Calculated properties

YIr2O6 (P-31m)
functional: PBEsol
remark: not the ground state
elastic modulus C13: 132.7 GPa
elastic modulus C33: 161.5 GPa
elastic modulus C44: 76.12 GPa
largest on-site spin moment: 0.694 μB
ν_VRH: 0.361
longitudinal acoustic velocity (polycrystalline average): 5.175 km s⁻¹

La2PtN2 (I4/mmm)
functional: HSE12+SOC
calculated minimum direct energy gap: 0.238 eV

D022 TiAl3, scandium replacing aluminum (site 1 of 2), substituted fraction x = 1/27
functional: optB88-vdW
remark: doubtful: it includes the strain energy of another functional's geometry
substitutional energy: 0.37 eV

Ti4NbGa3 (I4/mcm), (101) surface, 11.2 Å film
functional: r2SCAN
surface energy: 1.97 J/m^2

Zr2GaN (P63/mmc), niobium replacing zirconium, substituted fraction x = 1/16
functional: r2SCAN
near-Fermi-level density of states (DOS, window half-width ≈ 0.4 eV): 0.364 states/eV per atom

LaNb2O6 (C2/m)
functional: PBEsol
cell volume per atom: 14.0 Å³ per atom

Ca3Mg3In2Ga, (10-10)-cut slab, around 14 Å in thickness, indices relative to the ordered structure's axes, outermost Ca exchanged for Ba
functional: HISS
WF: 2.63 eV

Zn3CdHg2S6 (P1)
functional: HSE06
GH: 24.99 GPa
Hill-averaged Young's modulus: 66.60 GPa
E_mix (ref. Cd2HgS3 and Zn2HgS3, both Cmc21): 4.567 meV per atom
ν_VRH: 0.332
longitudinal acoustic velocity (polycrystalline average): 4.253 km s⁻¹
polycrystalline transverse sound velocity: 2.131 km s⁻¹